Computed values

[rev-vdW-DF2] elementary step CH2C(CH2)NCCHN* → CH2C(CH2)NC* + HCN* on Ni-terminated δ-phase Ni2Si(100) (b < a < c setting) (remark: not checked against measurements): reaction energy (each species adsorbed separately) = 0.23 eV
[r2SCAN+rVV10//rev-vdW-DF2] SiCl2(ads) → SiCl(ads) + Cl(ads) on TiSi2(111) (C54 phase, Si termination, Si precoverage 17.6 nm⁻²), 1.36 nm² cell (remark: not checked against measurements; the surface itself rearranges; the layer rearranges into a lower form than its reference; an adsorbed state may be short-lived; the layer has a lower arrangement that the search missed; the search may have missed a lower arrangement of the layer): reaction energy (each species adsorbed separately) = 0.12 eV
[r2SCAN+rVV10] W(110) with its terrace covered by 3.5 F per nm², etch step *WO2 + *F → WO2F(g) (the W is an adatom, and takes F from the terrace), 1.13 nm² cell (remark: not checked against measurements; the open-shell product is less sure): reaction energy (to the separated products) = 5.55 eV, desorption energy of the gaseous product = 5.73 eV
[RPBE//rev-vdW-DF2] H-transfer step from adsorbed CH3C(C)C to the Ru(10-15) surface, CH3C(C)C* → CH2C(C)C* + H* (remark: not checked against measurements): reaction energy (each species adsorbed separately) = 0.03 eV
[r2SCAN+rVV10] amorphous HfO2 with an unpassivated surface, etch step *HfBr2 + HBr(g) → *HfBr2-Br + H (on 1 O) (HBr splitting its H-Br bond; once the site has reacted with 2 HBr), 1.19 nm² cell (remark: not checked against measurements; one patch of a glass that a learned potential made; other bonds change too; the product isn't quite the equation's): reaction energy (from the separated reactants to the product) = -1.81 eV
[rev-vdW-DF2] the reaction AlF2I* → AlF2* + I* on Al-terminated Al3Ti(110) (remark: this method puts whole depositions too far uphill): reaction energy (each species adsorbed separately) = 0.23 eV
[r2SCAN+rVV10//rev-vdW-DF2] N2H4(ads) → NH2NH(ads) + H(ads) on TiN(100) with mixed N/Ti termination (remark: not checked against measurements): reaction energy (each species adsorbed separately) = 0.16 eV
[PBE0-D3(BJ) on r2SCAN+rVV10 geometries] amorphous Hf2Si2O5N2, reaction Si-O + HF → Si-F + H-O of one molecule with one Si-O bond, lowest found in a search over such bonds (remark: the same calculation in r2SCAN+rVV10 missed its lab check on reaction energies; a learned potential made the glass; the search is unsure in glasses with a metal; the attacked bond doesn't fully break): reaction energy (from the free gas and the empty glass, negative if favourable) = -0.83 eV
[rev-vdW-DF2] reaction Mo(acac)2* + O* → Mo(acac)* + CH3C(O)2CHC(CH3)O* on Mo(110), acac: acetylacetonate (remark: this method puts whole depositions too far uphill): reaction energy (each species adsorbed separately) = 1.64 eV
[rev-vdW-DF2] elementary step SiCl2F2* + * → SiCl2F* + F* on CoSi2(111) with Si termination (remark: not checked against measurements): reaction energy (each species adsorbed separately) = -0.51 eV
[RPBE//rev-vdW-DF2] the reaction Ti(N(CH3)2)Cl* → Ti(N(CH3)2)* + Cl* on Al-terminated γ-TiAl(110) (remark: this method puts whole depositions too far uphill; may include the slab's own magnetism): reaction energy (each species adsorbed separately) = 1.00 eV
[HSE06-D3(BJ)//r2SCAN+rVV10] β-Si3N4(0001) with 6.0 OH/nm² and 6.0 NH/nm², reaction O-H* + HfCp2Cl2 → O-Hf(C5H5)2Cl* + HCl (HfCp2Cl2 = dichlorobis(cyclopentadienyl)hafnium), 1.50 nm² cell (remark: not checked against measurements; the slab has a lower form): reaction energy (from the separated reactants to the adsorbed products) = -0.40 eV, reaction energy (from the separated reactants to the separated products) = 0.00 eV, reaction energy (from the separated reactants to the separated products, with the surface annealed) = -0.42 eV, desorption energy of the gaseous product = 0.40 eV